{"compound": "Si(100)-(2×1), with one H on each dimer atom", "system": "surface Si atom (bonded to 3 Si, and to O of the adsorbate; 2.6 Å below the adsorbate-free surface's top heavy atom; one of 3 alike) beside reacted RuO4 (split into O2Ru (on Si) and 2 × O (on Si)), coverage 0.85 per nm²", "method": "HSE06 ΔSCF on r2SCAN+rVV10 geometries", "remark": "its lab check passed, but had no case like this; other products may be lower", "core-level Si 2p3/2 binding energy (from the vacuum level of the adsorbate-free surface, calibrated to one measured line) [eV]": 104.62, "core-level Si 2p3/2 binding-energy shift (relative to the substrate's own line) [eV]": 0.71}